First-principles data

r2SCAN meta-GGA run on C₂₄H₂₀BrNO₃ (P1, #1) finished: r²SCAN bandgap excluding SOC = 4.27 eV
r2SCAN+U run on Cs₃WF₈ (I-42m, #121) finished: minimum tungsten–fluorine bond distance d_min = 1.99 Å, minimum cesium–fluorine bond distance d_min = 2.93 Å